Computed values

Calculations on LiMnTe2 (space group P-3m1, no. 164) with DFT (r2SCAN) yield an incompressibility of 37 GPa.
Calculations on Co5Al6 (space group Immm, no. 71) with DFT (r2SCAN) yield an E(lowest collinear) − E(spin spiral) of 0.0 meV per magnetic atom, a spin-spiral turn angle between the closest neighbors that turn, measured from collinear alignment of 0.00 ° and a twist rate of the spin spiral of 0 ° per nm.
Calculations on Ti5CuSn2 (space group I4/mcm, no. 140) with DFT-PBEsol yield a mean atomic volume of 17.0 Å3/atom.
Calculations on Mg3NiO4 (space group I4/mmm, no. 139) with DFT-PBEsol yield a ρ of 4.43 g cm⁻³ and a formation energy with respect to competing phases of 49 meV per atom.
With PBEsol+U+V, we obtain for Fe2GaO4 (space group P4122) (element: Fe) an average linear-response Hubbard U of 6.80 eV, a metal–ligand Hubbard ⟨V⟩ (LR) of 1.00 eV and a PBEsol+U+V d-orbital weight at the VBM of 23 %.
With DFT (r2SCAN), we obtain for Y5B (space group R-3m, no. 166) (remark: the magnetic order is undecided) a magnetization M of 0.44 Bohr magnetons per atom.
Calculations on MgHg2CoTe4 (space group I-42m, no. 121) with DFT (r2SCAN) yield a magnetization M of 0.00 Bohr magnetons per atom.
Calculations on YTiO3 (space group R-3) (double counting: following, bands: pbesol, kelvin: 600) with PBEsol+DMFT at 600 K yield a fractional character of one magnetic ion type at the poorer band-gap edge from DMFT of 83 %.
Calculations on FeF5 (space group I41md) with r²SCAN+U yield a ferromagnetic stabilization energy relative to the lowest competing magnetic order of -84 meV per magnetic atom.
Calculations on praseodymium trihydride (PrH3) (space group C2/m, no. 12) with DFT (r2SCAN) yield an incompressibility of 77 GPa.
Calculations on TaFe2Rh (space group P4/mmm, no. 123) with DFT (r2SCAN) (remark: the magnetic order is undecided) yield a magnetization M of 1.25 Bohr magnetons per atom.
Calculations on La3Zr5Ta2 (space group P2_1/m, no. 11) with DFT (r2SCAN) (remark: the magnetic order is undecided) yield a largest local moment of 0.17 μB, a saturation magnetic polarisation Js of 0.00 T, a magnitude of the spin polarisation P at the Fermi energy of 4 % and a ferromagnetic stabilization energy relative to the lowest competing magnetic order of 0.0 meV per magnetic atom.